First-principles data

Ni₅PdB₆ (space group Cm) was studied in PBEsol (remark: without LO-TO splitting), where its highest optical phonon frequency at Γ equals 782 1/cm.

Within HSE12s, Zr₃WSi₂ (space group Fmm2) is found to have a volume of 18 A^3/atom.

CsAgBr₂ (space group P4/nmm) was studied in r2SCAN, where its static relative permittivity equals 8.

LaPd3Au2 (space group P6/mmm) was studied in PET-OMat-S (machine-learned potential), where its enthalpy of formation equals -0.6 eV atom⁻¹.

Sc₄In₂AsTe (space group Cmmm) was studied in PET-OMat-S (machine-learned potential), where its incompressibility equals 57 GPa.

VMoN (space group P31m) was studied in PBEsol, where its enthalpy of formation equals -0.8 eV atom⁻¹.

Within r2SCAN, RbYRuH₆ (space group F4̄3m) (remark: doubtful) is found to have a direction-averaged hole mass m_h (harmonic mean) of 5.729 m_e.

Within r2SCAN+rVV10, CaPbCdO₂ICl (space group Cm) is found to have an average electron effective mass of 0.80 m_e.

Within r2SCAN, YSe₂ (space group P4/nmm) is found to have a volume of 23 A^3/atom.

NaGaSTe (space group Cc) was studied in PBEsol+D3(BJ), where its enthalpy of formation equals -0.8 eV atom⁻¹.

Within GFN1-xTB (tight binding), Rh₇Ga (space group Fm3̄m) (remark: without LO-TO splitting) is found to have a highest optical phonon frequency at Γ of 256 1/cm.

Within rev-vdW-DF2, Ag2AuAsSe4 (space group I-4) is found to have a DOS within ~0.2 eV of E_F of 0.142 states/eV per atom.

zinc-blende GaSb (space group F-43m) (+1.2% biaxial strain in the (111) plane) was studied in LDA, where its energy difference ΔE with respect to the unstrained lattice equals 2.890 meV atom⁻¹ and its mean in-plane normal stress in the tension-positive convention equals 1.368 GPa.

Within r2SCAN, delafossite CuCoO₂ (space group R3̄m) (remark: doubtful: two programs disagree under PBEsol) is found to have a mean distance between the copper site and the 2 closest atoms of 1.845 Å.

Within r2SCAN, Ir₂PdIn₃ (space group P4/mmm) is found to have a length of lattice vector a of 3.081 Å, a cell length c of 10.73 Å, a calculated density of 13.62 g/cm^3, an average nearest-neighbour interatomic distance of 2.806 Å and an average bond length from In to its 12 closest atoms of 2.906 Å.

Within HSE06, In4AlAs3Sb2 (space group R3m) (+1.5% biaxial strain in the (0001) plane) is found to have a DOS within ~0.2 eV of E_F of 0.022 states/eV per atom, an energy difference ΔE with respect to the unstrained lattice of 4.510 meV atom⁻¹ and a mean in-plane normal stress in the tension-positive convention of 1.580 GPa.

Ti2Zr4N3 (space group Cm) (on the lattice of Ti2Nb4N3) was studied in HSE06, where its calculated band gap equals 0.0 eV.

Within r2SCAN+SOC, MgHg₂BeTe₄ (space group P4̄m2) is found to have an average electron effective mass of 0.09 m_e.

LiCu2Si (space group Fm-3m) (at 15 GPa) was studied in PET-OMAD-S (machine-learned potential), where its polycrystalline longitudinal sound velocity equals 6.436 km/s, its isotropic aggregate V_S equals 3.310 km/s and its elastic Debye temperature θ_D equals 507.5 K.

LiCuIn₂Te₂Se₂ (space group Fmm2) was studied in HSE06, where its calculated band gap equals 1.0 eV.

Within LDA, Sn₄Si₃C (space group P3m1) is found to have a volume of 23 A^3/atom.

Nb₂TiSiC₄ (space group P3m1) (+2.4% axial strain in the [112̄0] direction) was studied in MS1, where its DOS within ~0.2 eV of E_F equals 0.395 states/eV per atom, its energy difference ΔE with respect to the unstrained lattice equals 3.368 meV atom⁻¹ and its σ (uniaxial, tension positive) equals 3.235 GPa.

Cd2MgZn3Te6 (space group P1) was studied in HSE06, where its calculated band gap equals 2.1 eV.

Within rVV10, TiTaCSe₂ (space group P3m1) is found to have a DOS within ~0.2 eV of E_F of 0.411 states/eV per atom, a G_Hill of 35.38 GPa, an E_Hill of 90.37 GPa, a single-crystal elastic constant C11 of 213.3 GPa, a single-crystal elastic constant C12 of 58.49 GPa and a single-crystal elastic constant C13 of 19.24 GPa.